According to GGA-PBEsol, Be₂Rh (I4/mmm) has a phonon-limited resistivity along the most conductive direction at 300 K of 8.49 μΩ-cm, a maximum-to-minimum directional resistivity ratio of 1.22, a phonon contribution to the electrical resistivity at 77 K (Ziman formula) of 1.02 μΩ-cm, a relative temperature coefficient of the electron-phonon resistivity, d(ln ρ)/dT, at 300 K of 0.43 % per K, a Drude scattering time τ at 300 K of 13.3 fs and a ħω_p (PBEsol) of 6.17 eV. At the the Bethe-Salpeter equation (on r2SCAN's bands) level, TiGe₂TeF₆ (P1) shows a Bethe-Salpeter binding energy E_b of the first singlet exciton of 0.496 eV and a ΔE_ST of 1.9 meV. According to rev-vdW-DF2, PbI (P-3m1) has a ρ of 7.28 g/cc, a decomposition energy ΔE_d (compound minus competing phases) of 363 meV/atom and an electronic DOS g(E_F) of 0.41 per eV per atom. At the r²SCAN level, CaGaGe (P63/mmc) shows a ρ_ph(300 K) along the best-conducting direction (r2SCAN) of 76.63 μΩ-cm, a maximum-to-minimum directional resistivity ratio from the r²SCAN functional of 1.85, a ρ_ph(77 K) from Ziman's formula with r2SCAN of 21.93 μΩ-cm, a r2SCAN phonon-limited TCR at 300 K of 0.349 % per K, a Drude mean free time of electrons at 300 K from the r2SCAN functional of 8.9 fs and an unscreened plasma frequency ω_p from the r²SCAN functional of 2.23 eV. At the r2SCAN with independent particles and HSE06's gap level, SnCdHg₂F₆ (Pnnm) shows an IPA optical dielectric constant of 3.59, an Abbe number (ν_d) of 12.7, a variation of the optical absorption onset with polarisation of 0.13 eV and an α at λ = 589 nm of 0.00 per μm. At the GGA-PBEsol level, NbReSi (P-62m) shows a net magnetization of 0.00 μB per atom. According to GGA-PBEsol, SrHg2Cd (Fm-3m) (wavelength: 633, thickness: 10) has a minimum ħω_p over polarizations of 6.25 eV, a reflectance R at λ = 633 nm of 79 %, a plasmonic figure of merit −ε′/ε″ at 633 nm of 1.88, a L* of 89, an a* of -5 and a CIE b* of 23. At the r²SCAN level, GaScO₃ (C2/m) shows a maximum eigenvalue of the hole effective-mass tensor of 10.05 m_e, a separation ΔE between the top valence band and the next lower band at the hole band edge of 0.28 eV, a smallest splitting between the lowest and next conduction bands near the conduction band minimum of 0.47 eV, a minimum energy spacing between the highest and second-highest valence bands near the band edge of 0.22 eV, an energy separation between the CBM and the opposite-spin conduction band edge of 0.00 eV and an energy separation between the VBM and the opposite-spin valence band edge of 0.00 eV.